DFT results

According to SevenNet-l3i5 (machine-learned potential), MgRh2PtB (P4/mmm) has a bulk modulus B of 188 GPa.
According to PBEsol, GaAgSc (P-6m2) has a bulk modulus B of 97 GPa.
At the PBEsol level, RhNaTe$_{2}$ (R3m) shows a bulk modulus B of 46 GPa.
At the PBEsol level, ordered K$_{0.5}$Na$_{0.5}$InIBr (P2/m) shows a bulk modulus B of 17 GPa.
At the PET-OMAD-S (machine-learned potential) level, Y4As3Sb (Cmmm) shows a bulk modulus B of 72 GPa.
According to PBEsol, ordered Sr$_{0.5}$Ca$_{0.5}$AuP (P-3m1) has a bulk modulus B of 76 GPa.
At the PBEsol level, W$_{3}$PN$_{2}$ (R32) shows a bulk modulus B of 273 GPa.
At the SevenNet-l3i5 (machine-learned potential) level, NaMgAgF6 (P312) shows a bulk modulus B of 34 GPa.